Computed values

transition-state theory on ωB97M-V//r²SCAN+rVV10 gives the reaction O-[C3H9Si]* + RuCpEt(CO)2 → O-Ru(C5H5)(CO)2* + [C3H9Si]Et (RuCpEt(CO)2 = dicarbonyl(cyclopentadienyl)(ethyl)ruthenium) at a full inhibitor layer of (dimethylamino)trimethylsilane (bound by SiMe3(NMe2) + H* → SiC3H9* + C2H7N; 2.8 per nm²) on amorphous SiO₂ film surface with an areal OH density of 4.1/nm² (1.45 nm² supercell, gas pressure 10 Pa) (remark: not checked against measurements; from a constrained structure, not a true saddle; one patch of a glass that a learned potential made; the slab has a lower form; with estimated vibrations) a log10(k/s⁻¹) from the adsorbed state at 250 °C of -23.7.

transition-state theory on optB88-vdW//r²SCAN+rVV10 predicts that the reaction O-[C3H9Si]* + WCl5 → O-WCl4* + [C3H9Si]Cl at a full inhibitor layer of (dimethylamino)trimethylsilane (bound by SiMe3(NMe2) + H* → SiC3H9* + C2H7N; 2.7 per nm²) on amorphous Al₂O₃ film surface with an areal OH density of 7.2/nm² (1.11 nm² supercell, gas pressure 10 Pa) (remark: not checked against measurements; one patch of a glass that a learned potential made; the slab has a lower form; with estimated vibrations) has a log10(k/s⁻¹) from the adsorbed state at 400 °C of 1.1.

transition-state theory on HSE06-D3(BJ)//r²SCAN+rVV10 predicts that the reaction N-[C2H6ClSi]* + Ru(EtCp)2 → N-Ru(EtCp)* + [C2H6ClSi]EtCp (Ru(EtCp)2 = bis(ethylcyclopentadienyl)ruthenium) at a full inhibitor layer of dichlorodimethylsilane (bound by SiMe2Cl2 + H* → SiC2H6Cl* + HCl; 2.6 per nm²) on amorphous Si₃N₄ with 4.3×10¹⁴ cm⁻² NH₂ and 4.3×10¹⁴ cm⁻² NH (1.16 nm² supercell, gas pressure 10 Pa) (remark: not checked against measurements; from a constrained structure, not a true saddle; its edge-sharing tetrahedra may be unusually reactive; one patch of a glass that a learned potential made; the slab has a lower form; with estimated vibrations) has a log10(k/s⁻¹) from the adsorbed state at 250 °C of -48.1.

transition-state theory on optB88-vdW//r²SCAN+rVV10 gives the reaction Ru(dmbd)(CO)3 → Ru(dmbd)(CO)2* + CO* (Ru(dmbd)(CO)3 = tricarbonyl(2,3-dimethylbutadiene)ruthenium) at a full inhibitor layer of trimethoxy(propyl)silane (bound by Si(nPr)(OMe)3 → SiC6H15O3* + ½ H2; 1.9 per nm²) on bare Ru(0001) (1.57 nm² cell, gas at 10 Pa) (remark: not checked against measurements; from a constrained structure, not a true saddle; the inhibitors move aside, over an unknown barrier; the top may be a constrained point on the way into the layer; with estimated vibrations) a log10(k/s⁻¹) from the adsorbed state at 250 °C of -18.5.